Calculated properties

compound; space group; case; method; result
Fe₅Zr₂SiB₂; Pm, No. 6; -; DFT-r2SCAN; electronic density of states at the Fermi level N(E_F) 0.39 per eV per atom
Sn₂Zn₃La₃; Cmcm, No. 63; -; DFT-r2SCAN; "imaginary dielectric function ε_2 (interband only) at 3 eV 11; imaginary dielectric function ε_2 (interband only) at 5 eV 8.0"
VPO₄·2H₂O; P2₁/c, No. 14; -; r2SCAN+U shifted to the HSE06 gap; "optical absorption edge at 1 μm⁻¹ (direct transitions only) 3.28 eV; theoretical absorption threshold measured from the band-gap energy 0.17 eV; optical absorption edge at 10 μm⁻¹ (direct transitions only) 5.32 eV; direct absorption coefficient at 589 nm 0.00 per μm; ideal PCE at 0.5 μm absorber thickness (direct transitions only) 2.1 %"
Ir₃Co; P4/mmm, No. 123; -; DFT-r2SCAN; "shear modulus G 195 GPa; Young's modulus of elasticity 487 GPa; Poisson ratio 0.25; mass per unit volume 19.6 g/cm³; B 320 GPa; A^U 0.41"
TcBi₂CaO₆; P2₁/c, No. 14; -; DFT-HSE06; theoretical electronic band gap 2.75 eV
potassium fluoroselenite; P2₁/m, No. 11; -; DFT-r2SCAN; "density-of-states mass of conduction electrons 3.8 m0; N_c at 300 K 1.9e+20 cm⁻³; energy offset of the second conduction band from the first 0.02 eV; effective hole mass 3.6 m0; DOS effective mass m*_DOS (holes) 5.7 m0; effective DOS N_v (T = 300 K) 3.5e+20 cm⁻³"
CdGaBrCl4; C2/m; -; r2SCAN+rVV10; "mean net atomic charge of Cd from Bader analysis 1.11 e; mean net atomic charge of Ga from Bader analysis 1.64 e; mean net atomic charge of Br from Bader analysis -0.47 e; mean net atomic charge of Cl from Bader analysis -0.57 e"
C₈H₂₀N₆O₄S₂; P-1, No. 2; -; r2SCAN+rVV10 shifted to the HSE06 gap; "optical absorption edge at 1 μm⁻¹ (direct transitions only) 4.35 eV; theoretical absorption threshold measured from the band-gap energy 0.11 eV; optical absorption edge at 10 μm⁻¹ (direct transitions only) 6.21 eV; direct absorption coefficient at 589 nm 0.00 per μm; ideal PCE at 0.5 μm absorber thickness (direct transitions only) 0.0 %"
BaLaCoNbO6; P1; -; DFT-HSE06; theoretical E_g (direct) 3.81 eV
InCuCe; P-62m, No. 189; -; DFT-r2SCAN; "bare plasma frequency ω_pl 1.72 eV; v_F,rms 1.91 ×10⁵ m/s; interconnect figure of merit ρλ 34.6 ×10⁻¹⁶ Ω m²; ħω_p,min 1.29 eV; max. plasma freq. 2.34 eV; product of resistivity and electron mean free path along the most favourable axis 17.9 ×10⁻¹⁶ Ω m²"
Zr2VPd; P4/mmm; -; DFT-r2SCAN; electronic density of states at the Fermi level N(E_F) 0.79 per eV per atom
SnNiGe; F-43m, No. 216; -; DFT-r2SCAN; "R(450 nm) 57 %; R(550 nm) 65 %; R(633 nm) 66 %; R(650 nm) 64 %"
Zr3RhZn2; P4/mmm; -; DFT-r2SCAN; "imaginary dielectric function ε_2 (interband only) at 0.5 eV 65; imaginary dielectric function ε_2 (interband only) at 0.75 eV 47; imaginary dielectric function ε_2 (interband only) at 1 eV 31; imaginary dielectric function ε_2 (interband only) at 1.25 eV 33; imaginary dielectric function ε_2 (interband only) at 1.5 eV 35; imaginary dielectric function ε_2 (interband only) at 2 eV 23"
V₈CN₂; C2/m, No. 12; -; DFT-r2SCAN; "N_3d(E_F) of V in states/(eV·V atom) 0.78; N_2p(E_F) of C in states/(eV·C atom) 0.058; N_2p(E_F) of N in states/(eV·N atom) 0.072"
SnVNb₂; P4₂/mmc, No. 131; 119Sn Mössbauer resonance; DFT-r2SCAN; "δ_IS (Sn, rel. to CaSnO₃ or SnO₂) 1.40 mm/s; electric quadrupole splitting at the tin nucleus -0.37 mm/s; principal component of the electric field gradient at the tin site 4.14 ×10²¹ V/m²; (V_xx − V_yy)/V_zz at the Sn site 0.65"
C₁₂H₁₂Cl₆Cu₂Zr; P2₁/m, No. 11; -; r2SCAN+rVV10; "energy above hull (E_hull) 93 meV per atom; cohesive energy per atom 4.75 eV per atom; mass per unit volume 2.27 g/cm³"
SnAgSr; Imm2, No. 44; -; DFT-r2SCAN; "shortest Ag–Sn distance 2.86 Å; shortest Sr–Ag distance 3.37 Å; shortest Sr–Sn distance 3.38 Å"
CuAgAsO₄; I-4, No. 82; -; DFT-r2SCAN; electron effective mass m* 7.40 m0
C₃₂H₂₂Cl₂N₂O₄Pd; P-1, No. 2; -; r2SCAN+rVV10; "principal component of the electric field gradient at the nitrogen site -3.98 ×10²¹ V/m²; (V_xx − V_yy)/V_zz at the N site 0.28; unsigned quadrupole coupling constant (QCC) of N 1.97 MHz; highest pure quadrupole resonance frequency of nitrogen 1.62 MHz; principal component of the electric field gradient at the chlorine site 19.5 ×10²¹ V/m²; (V_xx − V_yy)/V_zz at the Cl site 0.07"
NbPbRbSe₄; P2₁/m, No. 11; -; r2SCAN+rVV10; "energy above hull (E_hull) 41 meV per atom; cohesive energy per atom 4.03 eV per atom; mass per unit volume 5.18 g/cm³; SOC-corrected formation energy -0.923 eV per atom"
CuPdTi; Pnma, No. 62; -; DFT-r2SCAN; "spectral position of the reflectivity minimum 430 nm; minimum reflectance of the dip 47 %"
Mo₅Tl₄O₁₇; P-1, No. 2; -; r2SCAN shifted to the HSE06 gap; "refractive index n at 35° from [010] (λ = 589 nm) 2.25; refractive index at 589 nm for light polarized at 56° to a 2.29; RI at 589 nm (37° from the c axis) 2.34"
CoV₂O₆·4H₂O; C2/c, No. 15; -; r2SCAN+U; "mean net atomic charge of Co from Bader analysis 1.53 e; mean net atomic charge of V from Bader analysis 2.31 e; mean net atomic charge of O from Bader analysis -1.12 e; mean net atomic charge of H from Bader analysis 0.63 e"
MoMgCa₂O₆; C2/m, No. 12; -; DFT-r2SCAN; theoretical E_g (direct) 2.72 eV
ScY₃As₄; Cmmm, No. 65; -; DFT-r2SCAN; enthalpy of formation -1.74 eV per atom
AgPt₂La₅; I4/mcm, No. 140; -; DFT-r2SCAN; total DOS at the Fermi energy calculated with SOC 0.97 per eV per atom
Fe₄CaAs₃; Pnma, No. 62; -; DFT-r2SCAN; "mean Bader atomic volume of calcium 13.7 Å3; mean Bader atomic volume of iron 12.1 Å3; mean Bader atomic volume of arsenic 23.6 Å3"
C₂₁H₁₅NO₃; P-1, No. 2; -; r2SCAN+rVV10; "energy above hull (E_hull) 198 meV per atom; cohesive energy per atom 5.39 eV per atom; mass per unit volume 1.48 g/cm³"
YMn₂AlO₈B₂; Pc, No. 7; -; r2SCAN+U; "elastic modulus c11 179 GPa; elastic modulus c12 90.8 GPa; elastic modulus c13 91.5 GPa; elastic modulus c22 248 GPa; elastic modulus c23 119 GPa; elastic modulus c33 265 GPa"
CoBiAgF₆; P-31c, No. 163; -; r2SCAN+U shifted to the HSE06 gap; "ordinary refractive index at 589 nm 1.72; refractive index n in the crystallographic c direction at λ = 589 nm 1.65"
Ag₂Mg₃Y; P6/mmm, No. 191; -; DFT-r2SCAN; cell volume per atom 21.6 A^3/atom
Pa₂LaBa₃N₆; C2/m, No. 12; -; DFT-r2SCAN; "shortest Pa–N distance 2.20 Å; shortest La–N distance 2.59 Å; shortest Ba–N distance 2.76 Å"